| Compound | Space group | System | Functional | Remark | Result |
|---|---|---|---|---|---|
| monoclinic hafnium dioxide | - | point defect Moᵢ, total magnetization (μB): 0 for q = 0, 1 for q = -1, metastable minimum for q = 0 | HISS | a lower electronic state was found; such values missed their lab check | relaxation energy in charge state 0, from the equilibrium geometry of charge state -1 1.07 eV; Huang–Rhys factor S for relaxation in charge state 0 from the geometry of charge state -1 36; effective vibrational energy ħΩ of the charge 0 state along the 0/-1 configuration coordinate 24 meV; relaxation energy in charge state -1, from the equilibrium geometry of charge state 0 1.30 eV; Huang–Rhys factor S for relaxation in charge state -1 from the geometry of charge state 0 54; effective vibrational energy ħΩ of the charge -1 state along the 0/-1 configuration coordinate 20 meV |
| β-silicon nitride | P6₃/m | nearest-neighbor Va_N–Va_Si pair, nitrogen site having 3 silicon neighbours, mean distance 1.74 Å, excess of spin-up over spin-down worth 0 μB at charge -1 and 1 μB at charge -2, charge -2 relaxed to a metastable form | r2SCAN | one charge is never the lowest (negative U); from an extrapolated curve; such values missed their lab check | relaxation energy in charge state -1, from the equilibrium geometry of charge state -2 1.63 eV |